{"formula": "α-cristobalite SiO2(101) surface with 4.9 single silanol groups per nm²", "case": "band of the symmetric C-H stretch of CH3 bonded to Si (3 modes per cell) at the reacting site before the step O-SiMe3* + SiH2Cl2 → O-SiH2Cl* + SiMe3Cl (earlier: SiMe3(NMe2) binds at O-H and loses NMe2 as HNMe2), 1.6 nm² cell", "xc": "r²SCAN+rVV10", "remark": "such values missed their lab check in r2SCAN+rVV10", "intensity-weighted centroid of the harmonic frequencies [cm^-1]": 3008, "Morse-corrected vibrational frequency [cm^-1]": 2882, "vibrational wavenumber in the harmonic approximation with hydrogen exchanged for deuterium [cm^-1]": 2162}
{"formula": "H/Si(110) (H-capped everywhere but the reacting site)", "case": "band of the Si-H stretch of SiH bonded to Ge and two Si (one mode per cell) at the reacting site after the step SiH3CH3(g) → SiH2CH3* + H* (at two bonded surface atoms (bare Ge and bare Ge)), 1.3 nm² cell", "xc": "r²SCAN+rVV10", "remark": "the product may have lower forms", "harmonic vibrational frequency [cm^-1]": 2147, "Morse-corrected vibrational frequency [cm^-1]": 2067, "vibrational wavenumber in the harmonic approximation with hydrogen exchanged for deuterium [cm^-1]": 1544}
{"formula": "β-phase Si3N4 (10-10) surface with areal densities of 4.5 NH2/nm² and 4.5 NH/nm²", "case": "band of the N-H stretch of hydrogen-bonded NH2 bonded to Hf and Si (one mode per cell) at the reacting site after the step N-H* + Hf(NMe2)4 → N-Hf(NMe2)3* + HNMe2, 1.3 nm² cell", "xc": "rev-vdW-DF2", "remark": "such values missed their lab check in r2SCAN+rVV10; the product may have lower forms", "harmonic vibrational frequency [cm^-1]": 3042}
{"formula": "clean Ru(0001) surface", "case": "loss peak (mostly the C-O stretch of CO bonded to W; the lower in wavenumber of 2 such) in the infrared difference spectrum (after less before, reacting groups only, field normal to the surface, 20 cm-1 line width) of the step W(CO)5* → W(CO)4* + CO* (earlier: W(CO)6 dissociates at its bond to CO), 1.0 nm² cell", "xc": "r²SCAN+rVV10", "remark": "such values missed their lab check in r2SCAN+rVV10; the product may have lower forms", "harmonic vibrational frequency [cm^-1]": 2032}
{"formula": "hydroxylated m-HfO2(-111) with 2.3 terminal and 2.3 bridging OH groups per nm²", "case": "band of the Hf-O stretch of OH bonded to Hf (one mode per cell) at the reacting site before the step O-H* + O-MoO2Cl* → (O)2MoO2* + HCl (earlier: MoO2Cl2 binds at O-H and loses Cl as HCl), 1.3 nm² cell", "xc": "r²SCAN+rVV10", "remark": "such values missed their lab check in r2SCAN+rVV10; other bonds also changed, which the equation doesn't show", "harmonic vibrational frequency [cm^-1]": 543, "vibrational wavenumber in the harmonic approximation with hydrogen exchanged for deuterium [cm^-1]": 546}
{"formula": "Ga1 N1", "case": "B substitutional on Ga neighboring a Li substitutional on Ga (B_Ga–Li_Ga), charge -2, C1 symmetry, local vibrational mode: the 2nd highest of 8 found about its light atoms", "xc": "r2SCAN", "remark": "further local modes may be missing; may lie within the host's longitudinal optical band", "harmonic frequency [cm^-1]": 771, "harmonic LVM frequency for ¹⁰B instead of ¹¹B at the defect B site [cm^-1]": 781, "harmonic frequency ω with nitrogen-15 substituted for one nitrogen-14 atom at a distance of 1.55 Å from the defect's boron [cm^-1]": 765}
{"formula": "4H-SiC", "case": "Mg substitutional on Si neighboring a vacant C site (Mg_Si–Va_C), 4H polytype, charge 0, Cs symmetry, local vibrational mode: the 2nd highest of 3, mostly of atoms other than the defect's Mg, in a phonon gap", "xc": "RPBE at r²SCAN's lattice", "remark": "its lab check passed, but had no case like this", "harmonic frequency [cm^-1]": 689}
{"formula": "anatase TiO2", "sg": "I41/amd, #141", "case": "Al substitutional on Ti neighboring a N substitutional on O (Al_Ti–N_O), charge +1, C1 but nearly Cs symmetry, local vibrational mode: the only one, mainly a stretch of O-N", "xc": "HSE06 at r²SCAN's lattice", "remark": "its lab check passed, but had no case like this", "harmonic frequency [cm^-1]": 1234}
{"formula": "OH-terminated α-Al2O3(1-102) with 4.1 terminal OH nm⁻² and 4.1 bridging OH nm⁻²", "case": "band of the O-H stretch of hydrogen-bonded OH bonded to three Al (the 2nd highest in wavenumber of 3 such; one mode per cell) at the reacting site after the step O-H* + SiMe3(NMe2) → O-SiMe3* + HNMe2, 1.2 nm² cell", "xc": "PBEsol", "remark": "such values missed their lab check in r2SCAN+rVV10; the product may have lower forms", "harmonic vibrational frequency [cm^-1]": 2455}
{"formula": "O/Mo(110) (2×1), 0.5 ML in threefold hollow sites", "case": "band of the antisymmetric deformation of CH3 bonded to N (3 modes per cell) at the reacting site after the step SiMe3(NMe2) → SiMe3* + NMe2*, 1.1 nm² cell", "xc": "PBEsol", "remark": "such values missed their lab check in r2SCAN+rVV10; the product may have lower forms", "intensity-weighted centroid of the harmonic frequencies [cm^-1]": 1411}